DFT results

monoclinic ZrO2 in P21/c, Ag on Zr's site
functional: r2SCAN
Bader charge of the Ag atom in charge state +1: 1.53 e
Bader charge of the Ag atom in charge state 0: 1.40 e
Bader charge of the Ag atom in charge state -1: 1.24 e
Bader charge of the Ag atom in charge state -2: 1.04 e
Bader charge of the Ag atom in charge state -3: 0.70 e

cubic Y2O3 in Ia-3, interstitial Ag
functional: r2SCAN
Bader charge of the Ag atom in charge state +3: 0.88 e
Bader charge of the Ag atom in charge state +2: 0.70 e
Bader charge of the Ag atom in charge state +1: 0.45 e

wurtzite ZnO in P63mc, interstitial Ag
functional: r2SCAN
Bader charge of the Ag atom in charge state +1: 0.50 e

β-Ga2O3 in C2/m, interstitial silver atom (Ag_i)
functional: r2SCAN
Bader charge of the Ag atom in charge state +3: 1.21 e
Bader charge of the Ag atom in charge state +2: 0.85 e
Bader charge of the Ag atom in charge state +1: 0.52 e